Simulation summary

Crystal  Symmetry  Case  Functional  Remark  ²⁹Si principal hyperfine coupling constant (smallest in magnitude) [MHz]  Intermediate-magnitude principal value of the ²⁹Si hyperfine tensor [MHz]  Silicon-29 hyperfine interaction along the principal axis of strongest coupling [MHz]
diamond cubic Si  Fd-3m  Sc on Si's site, charge 0, spin 1/2, about Cs symmetry, nucleus: Si with 4 Si at 2.35 to 2.36 Å, 7.17 Å from the atom with the most spin, mean of 2 alike  hybrid DFT (HSE06)  sensitive to the k-mesh; the isotropic part lacks core polarization  -2.22  -2.43  -5.88
4H-silicon carbide  -  vacancy-fluorine pair (Vac_Si–F_C), 4H polytype, charge +2, spin 3/2, on the hexagonal site of Si and the quasi-cubic site of C, about Cs symmetry, nucleus: Si with 4 C at 1.85 to 1.90 Å, 1.85 Å from the atom with the most spin, mean of 2 alike, the higher in isotropic coupling's size of 2 such  hybrid DFT (HSE06)  a state with opposed spins is lower; not HSE06's ground state; the isotropic part lacks core polarization  10.8  11.1  11.3